- C₁₁H₁₅LaO₁₀ (space group P1̄, #2): r2SCAN+rVV10 CBM effective mass 8.60 mₑ
- AuCu₂ (space group Cmcm, #63): r2SCAN elastic constant C44 48.7 GPa, elastic constant C55 72.4 GPa, elastic constant C66 58.6 GPa
- C10H9Mo2N3O8 (space group P-1): r2SCAN+rVV10 ratio of bulk modulus to shear modulus 2.42, longitudinal sound velocity 3.83 km/s, transverse elastic wave velocity v_t 1.98 km/s, average elastic wave velocity v_m 2.21 km/s, Debye temperature θ_D 301 K, κ_L,min 0.90 W m⁻¹ K⁻¹
- Ga₅PtRh₄ (space group P4/mmm, #123): r2SCAN real part of the dielectric function at 633 nm 0.67, ε_2 at 633 nm 12
- Rh₂CoLaB (space group P4/mmm, #123): r2SCAN total magnetic moment per atom 0.18 μB/atom
- Al₃Pt₂NiHf₃ (space group P6̄2m, #189): r2SCAN V/N 16.8 Å³ per atom
- C₁₅H₉BrCrO₃ (space group P1̄, #2): r2SCAN+rVV10 V/N 11.2 Å³ per atom
- MgH₂P₂O₆·4H₂O (space group P1̄, #2): r2SCAN+rVV10 electron DOS effective mass 1.0 mₑ, CB effective density of states at 300 K 2.6e+19 cm^-3, ΔE to next CB 0.88 eV, hole mass 3.5 mₑ, m*_DOS,h 5.3 mₑ, 300 K effective density of valence-band states N_V 3.1e+20 cm^-3
- Zn₃Pd₂Sc₂ (space group C2/m, #12): r2SCAN bulk resistivity times mean free path along the axis where the product is largest 19.4 ×10⁻¹⁶ Ω m²
- Magnéli phase V₅O₉ (space group P1̄, #2): r2SCAN+U total magnetic moment per atom 0.50 μB/atom
- Cu₂Ti₃ (space group I4/mmm, #139): r2SCAN average Bader charge of Ti 0.50 e, average Bader charge of Cu -0.76 e
- Rh2Ge (space group Fm-3m): r2SCAN mean atoms-in-molecules (AIM) basin volume for Rh 17.2 Å³, mean atoms-in-molecules (AIM) basin volume for Ge 11.9 Å³